- Cd3Ni4Si3 in No. 6, (100) in-plane biaxial strain of +2.4%, no out-of-plane cell relaxation: DFT-PBEsol density of states within about 0.2 eV of the Fermi level 0.299 states/eV per atom, mean in-plane stress, positive in tension 7.033 GPa